DFT results

Formula, Symmetry, System, Functional, Result
Al2Te3, Cc, Ge on Al's site, the study of a defect in HSE06 (with r²SCAN+rVV10's lattice and size correction), "HSE06 germanium donor ionization energy 1.37 eV; HSE06 defect acceptor level above the VBM 1.07 eV; min(E_T − E_V, E_C − E_T) for the deepest defect level in HSE06 1.07 eV"
NiCeGe3, "I4mm, tetragonal", -, DFT (LDA), incompressibility 113 GPa
KGeP, R3m, -, HSE06+D3, V/N 23.8 Å^3/atom
TaCaO3, "Pnma, orthorhombic", -, DFT (r2SCAN), V/N 12.2 Å^3/atom
ordered Mg0.75Hg0.25Se, "Pmn21, orthorhombic", -, r²SCAN+rVV10, E_form -1.14 eV atom⁻¹
NiCo2, "Pnma, orthorhombic", -, DFT (r2SCAN), V/N 10.6 Å^3/atom
Al16O23, "P1, triclinic", -, DFT (r2SCAN), V/N 9.6 Å^3/atom
In3Au4Sb3 (0001) surface, "P3m1, trigonal", -, DFT (r2SCAN), surface energy per unit area 0.36 J m⁻²